DFT results

Task: estimate the PBEsol result for the band of the Si-O stretch of OH bonded to Si (mixed with the motion of the slab's own bonds; the lower in wavenumber of 2 such; one mode per cell) at the reacting site after the step O-Hf(C5H5)(NMe2)2* → O-HfH(C5H5)(NMe2)* + MeN=CH2 (earlier: HfCp(NMe2)3 binds at O-H and loses NMe2 as HNMe2) on α-cristobalite SiO2(101) with a single-silanol density of 4.9 nm⁻² (cell area 1.6 nm²) (remark: not checked against measurements; the product may have lower forms; rough, from few k-points).
Answer: in-plane infrared intensity Ix + Iy per cell 32 km/mol